DFT results

We ran DFT (PBEsol) on wurtzite BeO alloyed with Zn at 16.7% of the cation sites (fully relaxed, one Be₄₀Zn₈O₄₈ SQS, lowest unconstrained polarization switching pathway found for 48 f.u.) (remark: not checked against measurements) and found that its polarization reversal barrier is 56.9 meV per formula unit.

When the (Vac_O–Mg_Hf) defect complex in monoclinic hafnium dioxide [P2₁/c, no. 14] (3-fold Hf-coordinated O site, mean distance 2.08 Å, total magnetic moment 1 μB for q = +1 and 0 μB for q = 0) is calculated with DFT (r2SCAN) (remark: one charge is never the lowest (negative U); from an extrapolated curve; such values missed their lab check), the Franck–Condon relaxation energy in charge state +1 after a vertical transition from charge state 0 is 1.00 eV and the Huang–Rhys factor in charge state +1, starting from the geometry of charge state 0 is 33.

When GaCl₃ adsorbed on H-terminated Si(111), with one H on each top Si atom (0.87 intact molecules per nm²) is calculated with HSE06-D3//r²SCAN+rVV10 (remark: not checked against measurements; counts from the monomer, though the vapour can be largely dimers), the electronic adsorption energy ΔE_ads, exothermic negative is -0.72 eV.

We ran HSE06 (partly with r²SCAN force constants) + T-matrix and Boltzmann transport on the point defect Feᵢ in wurtzite zinc(II) oxide (charge state +3, 5 unpaired electrons, free-carrier scattering neglected, defect concentration 1 × 10²⁰ cm⁻³, directionally averaged) (remark: the same calculation in r2SCAN missed its lab check on dopants that give free carriers; the defect's scattering is probably a little low; leaves out scattering by the defect's spin or reorientation) and found that its LTC at room temperature with the defect modelled as massless and altering only the interatomic force constants is 22.2 W m-1 K-1.